[r²SCAN+D3(BJ)-ATM] Cs2Rb2BeAsP (R3m), +0.75% biaxial strain in the (0001) plane: static εr = 8.3
[PET-MAD-S 1.6 (machine-learned potential)] In2Al2PBi3 (P3m1): bulk modulus = 45 GPa
[HSE] CuLiSe (#216): computed electronic band gap = 1.72 eV
[r²SCAN+D4] Bi₂Te₃ (dibismuth tritelluride) (#167): lowest zone-center optical phonon frequency (negative if imaginary) = 12.98 cm⁻¹